With r²SCAN+U, we obtain for AgTaWO6 (R3) (remark: with most of the surface rearranged) an equilibrium crystal shape (ECS) flatness of 1.
With DFT (PBEsol), we obtain for the (001) surface of HfGe (Pnma) a work function Φ of 4.11 eV.
With r²SCAN+rVV10, we obtain for In2AlSb3 (I-4m2) a formation energy per atom of -0.21 eV/atom.
With the study of adsorption in HSE06 (starting from r²SCAN's structures), we obtain for the (001) surface of Sr3Ga2O6 (I4/mmm) a F adsorption energy (HSE06) of 1.32 eV.